Calculated properties

MoP4 (space group C2/m)
functional: vdW-DF3-opt1
DOS within ~0.2 eV of EF: 0.344 states/eV per atom

tetragonal IrTa8 (space group I4/mmm)
functional: DFT (PBEsol)
lowest zone-center optical phonon frequency (negative if imaginary): 94.74 1/cm

half-Heusler GeHfPt, +1.2% strain applied along the [001] axis
functional: DFT (PBEsol)
remark: without LO-TO splitting
highest optical phonon frequency at Γ: 184 1/cm

ScInW2N6 (space group Pm)
functional: SevenNet-0 (machine-learned potential)
volume per atom: 14.3 Å3/atom

rhombohedral Ag2Ir2Ni (space group R-3m)
functional: optPBE-vdW
DOS within ~0.2 eV of EF: 1.001 states/eV per atom
electron spin polarization in an energy window around EF: -13.52 %
maximum site-projected spin moment: 0.240 μB

monoclinic S8SnTi2Zr (space group P2/m)
functional: r²SCAN+D3(BJ)
remark: without LO-TO splitting
highest optical phonon frequency at Γ: 381 1/cm

SnSi5 (space group I-4m2), +2.4% uniaxial strain along [110]
functional: GFN1-xTB (tight binding)
volume per atom: 23.6 Å3/atom

orthorhombic GeO8Si2Sn (space group Cmm2)
functional: DFT (LDA)
hole effective mass (harmonic mean over directions): 1.375 m₀